Simulation summary

Q: What does HSE06+D3 give for ZrAs2O6F2 (space group P-3m1)?
A: The lowest optical phonon at the zone centre (negative if imaginary) is -30.64 cm⁻¹.

Q: What does PBEsol give for strontium calcium selenide (Sr₃CaSe₄) (space group Cmmm)?
A: The transverse speed of sound in a polycrystal is 2.597 km/s and the elastic Debye temperature is 280.1 K.

Task: estimate the LDA result for sodium indium sulfide (NaInS₂) (space group R3m) (remark: doubtful: it includes the strain energy of another functional's geometry).
Answer: formation energy -0.97 eV per atom

Q: What does AM05 give for Pd₃AuSn₂ intermetallic (space group P3̄m1)?
A: The formation energy is -0.47 eV per atom.

Q: What does HSE06 give for chromium diselenide (space group Cmcm)?
A: The largest spin moment on one atom is 2.732 μB.

Task: estimate the r2SCAN result for Ca₂CoPt₃ intermetallic (space group C2/m).
Answer: volume 18.0 Å³ per atom

Q: What does WC give for HfIn₆ intermetallic (space group Fm3̄m)?
A: The volume is 24.4 Å³ per atom.

Q: What does r2SCAN give for KHBr₂ (space group R3̄m) ([11̄00] axis strained uniaxially by -1.2%)?
A: The computed smallest direct gap is 5.259 eV.

Q: What does WC give for indium aluminum phosphide (In₂AlP₃) (space group P3̄m1) (-3% biaxial strain parallel to (0001), zero out-of-plane strain)?
A: The density of states within about 0.2 eV of the Fermi level is 0.461 states/eV per atom.

Q: What does PET-MAD-S 1.6 (machine-learned potential) give for Na₂H₂S (space group C2/c)?
A: The lowest optical phonon at the zone centre (negative if imaginary) is 90.27 cm⁻¹.

Task: estimate the PBEsol result for zincblende germanium carbide.
Answer: highest zone-centre vibration of the computed cell 747.2 cm⁻¹ and energy of mixing from Ge and C in the Fd-3m structure 365.0 meV/atom

Q: What does r2SCAN give for magnesium cadmium tin oxide (MgCdSn₂O₆) (space group Pm)?
A: The mean distance from Cd to its 5 nearest neighbours is 2.236 Å and the mean distance from Mg to its 5 nearest neighbours is 2.084 Å.